First-principles data

compound & symmetry & functional & remark & heat of formation [eV atom⁻¹] & experiment \\
\hline
Ni$_{2}$CuIn intermetallic & No. 123 & SevenNet-0 (machine-learned potential) & - & -0.06 & - \\
PdCuSbO & No. 129 & MS-PBEl & - & -0.29 & - \\
VZr$_{2}$Se$_{2}$S$_{4}$ & No. 12 & r2SCAN+D3(BJ) & - & -1.46 & - \\
AuPb intermetallic & No. 11 & PET-OMat-S (machine-learned potential) & - & -0.12 & - \\
PdIrGe (palladium iridium germanide) & No. 129 & HSE06 & doubtful: it includes the strain energy of another functional's geometry & -0.40 & - \\
SbTe$_{2}$ & No. 12 & BEEF-vdW & - & -0.07 & - \\
CsI3 & R-3m & RPA@r2SCAN & - & -1.12 & CsI3 (orthorhombic, Pnma): formation enthalpy -361 kJ/mol \\
Y$_{2}$Sc$_{6}$N (yttrium scandium nitride) & No. 225 & r2SCAN & - & -0.33 & - \\
RbTlIn$_{2}$Cl$_{4}$ (rubidium thallium indium chloride) & No. 10 & PET-OMAD-S (machine-learned potential) & - & -1.10 & - \\
Mo$_{2}$CSi & No. 31 & PBEsol & - & -0.16 & - \\
CsAgBr2 & R-3m & r2SCAN+D4 & doubtful: it includes the strain energy of another functional's geometry & -1.28 & - \\
LiPdAu6 & I4/mmm & LDA & doubtful: it includes the strain energy of another functional's geometry & -0.17 & - \\
TiNbGa$_{2}$ intermetallic & No. 123 & HSE06 & doubtful: it includes the strain energy of another functional's geometry & -0.47 & - \\
CdLaZnIn₂ & I4mm & r2SCAN & - & -0.46 & - \\
SrCdZnSi2 & I-4m2 & SCAN & - & -0.25 & - \\
LaIr & P63/mmc & HSE06 & - & -0.79 & - \\
Na$_{2}$LiRhH$_{6}$ (sodium lithium rhodium hydride) & No. 225 & r2SCAN+D3(BJ)-ATM & - & -0.46 & - \\
Ba$_{4}$BiSbO$_{8}$ & No. 65 & BEEF-vdW & - & -2.31 & - \\
MgScCo$_{4}$ intermetallic & No. 216 & vdW-DF2 & doubtful: it includes the strain energy of another functional's geometry & -0.24 & - \\
TiAl3-type TaNi$_{3}$ & - & N12 & - & -0.36 & - \\
Ca$_{3}$InO (calcium indium oxide) & No. 221 & LAK & - & -1.55 & - \\
Sr$_{2}$CuZn intermetallic & No. 160 & r2SCAN & - & -0.15 & - \\
Ca3CdO4 & Pm-3m & r2SCAN & - & -2.74 & - \\
LaYPS & No. 160 & HSE06 & doubtful: it includes the strain energy of another functional's geometry & -2.12 & - \\
CdZn$_{3}$Se$_{3}$Te & No. 160 & r2SCAN & - & -0.73 & - \\
CsKScInCl6 & R3 & r2SCAN & - & -2.11 & - \\
SnP (tin phosphide) & No. 12 & r2SCAN+rVV10 & - & 0.01 & - \\
β-Li$_{3}$Sb & - & PBEsol & - & -0.65 & - \\
CsLuO2 & P63/mmc & WC & doubtful: it includes the strain energy of another functional's geometry & -2.86 & - \\
YRh$_{2}$B$_{2}$ (yttrium rhodium boride) & No. 70 & r2SCAN & - & -0.77 & - \\
Ag$_{2}$AuCu intermetallic & No. 123 & MACE-MPA-0 (machine-learned potential) & - & 0.03 & - \\
Cu$_{3}$TaSSe$_{3}$ & No. 160 & rSCAN & doubtful: it includes the strain energy of another functional's geometry & -0.64 & - \\